{"formula": "rhombohedral Ca4ZnSe5", "sg": "R3m", "case": "(10-11) surface plane", "xc": "r2SCAN+rVV10", "surface energy [J/m2]": 0.55}
{"formula": "orthorhombic Ca2Si", "sg": "Pnma", "xc": "Boltzmann equation in r2SCAN", "share of the lattice thermal conductivity that is tunnelling between modes at 300 K by the Boltzmann equation in r2SCAN [%]": 11.74, "ratio of the lattice thermal conductivity in r2SCAN at 300 K in the best direction to that in the worst": 1.14, "lattice thermal conductivity in r2SCAN at 300 K in the worst direction [W/(m K)]": 2.23, "mean width of the phonons, as a share of their frequency, in r2SCAN at 300 K [%]": 2.1, "mean lattice thermal conductivity at 300 K by the Boltzmann equation in r2SCAN [W/(m K)]": 2.42}
{"formula": "monoclinic La4Ru3", "sg": "C2/m", "xc": "DFT-r2SCAN", "density [g/cm³]": 8.25, "energy above competing phases [meV/atom]": 40, "cohesive energy [eV/atom]": 5.18, "states at Fermi level [per eV per atom]": 0.53}
{"formula": "tetragonal Ta5Sb4", "sg": "I4/m", "xc": "DFT-r2SCAN", "shear modulus [GPa]": 59, "Young's modulus [GPa]": 150}
{"formula": "orthorhombic MgSiN2", "sg": "Pna2_1", "case": "temperature: 300", "xc": "Boltzmann equation in PET-MAD, on a structure that the potential relaxed and DFT didn't", "mean lattice thermal conductivity at 300 K by the Boltzmann equation in a learned potential [W/(m K)]": 48.49, "lattice thermal conductivity in its best direction at 300 K by the Boltzmann equation in a learned potential [W/(m K)]": 49.75, "lattice thermal conductivity in its worst direction at 300 K by the Boltzmann equation in a learned potential [W/(m K)]": 46.27, "ratio of the best direction's lattice thermal conductivity to the worst's at 300 K by the Boltzmann equation in a learned potential": 1.08, "mean lattice thermal conductivity with one isotope of each element at 300 K by the Boltzmann equation in a learned potential [W/(m K)]": 50.53, "mean width of the phonons, as a share of their frequency, at 300 K by the Boltzmann equation in a learned potential [%]": 0.50}
{"formula": "tetragonal Sr4BiNTe", "sg": "I4mm", "xc": "r2SCAN+rVV10", "bulk modulus [GPa]": 42}
{"formula": "tetragonal Pt5HgP", "sg": "P4/mmm", "case": "(113) surface plane", "xc": "DFT-r2SCAN", "remark": "perhaps lowered by a distortion", "surface energy [J/m2]": 1.37}
{"formula": "hexagonal Mg2Ni3Zn", "sg": "P6_3/mmc", "xc": "DFT-r2SCAN", "shear modulus [GPa]": 50, "Young's modulus [GPa]": 132}
{"formula": "hexagonal Ti2MoB6", "sg": "P6/mmm", "case": "spin-orbit: if heavy", "xc": "DFT-r2SCAN", "phonon-limited resistivity at 300 K along the best direction in r2SCAN, with any correction for spin-orbit coupling [μΩ cm]": 10.96, "ratio of the highest to the lowest resistivity by direction in r2SCAN, with any correction for spin-orbit coupling": 1.50, "phonon-limited resistivity at 77 K by Ziman's formula in r2SCAN, with any correction for spin-orbit coupling [μΩ cm]": 1.04, "rise of the phonon-limited resistivity with temperature at 300 K in r2SCAN, with any correction for spin-orbit coupling [% per K]": 0.455, "Drude lifetime of the electrons at 300 K [fs]": 14.43, "plasma energy in r2SCAN [eV]": 5.25}
{"formula": "pseudobrookite-type Al2TiO5", "xc": "DFT-HSE06", "net moment [μB/atom]": 0.00}
{"formula": "Y2TeSe2", "sg": "Immm", "case": "temperature: 600, carriers: holes, doping: 19", "xc": "AMSET, without screening, in r2SCAN with spin-orbit coupling", "mobility of holes at 600 K by AMSET [cm²/(V s)]": 10, "Seebeck coefficient with 10¹⁹ holes per cm³ at 600 K by AMSET [μV/K]": 392, "peak power factor with holes at 600 K by AMSET [μW/(cm K²)]": 6.6}
{"formula": "rhombohedral Pd3Ag5", "sg": "R-3m", "xc": "rev-vdW-DF2", "volume [Å³/atom]": 16.3}
{"formula": "orthorhombic CaAg10Zn2", "sg": "Fmmm", "case": "(101) surface plane", "xc": "DFT-r2SCAN", "surface energy [J/m2]": 0.96}
{"formula": "orthorhombic LaGe", "sg": "Cmcm", "xc": "DFT-r2SCAN", "net moment [μB/atom]": 0.00}
{"formula": "titanite-type CaAlTaO5", "case": "(20-1) surface plane", "xc": "DFT-r2SCAN", "surface energy [J/m2]": 1.18}
{"formula": "orthorhombic MgGe2O5", "sg": "Pbam", "case": "(100) surface plane", "xc": "DFT-r2SCAN", "surface energy [J/m2]": 1.09}